{"formula": "bare wurtzite ZnO(10-10)", "case": "Cl atom (in BCl2; bonded to B) of reacted BCl3 (split into BCl2 (on O and Zn) and Cl (on Zn)), coverage 0.75 per nm²", "xc": "PBEsol ΔSCF on r2SCAN+rVV10 geometries", "remark": "not checked against measurements; other products may be lower", "Cl 2p3/2 BE shift (reference: Cl attached to B in BCl3 vapor) [eV]": -1.31}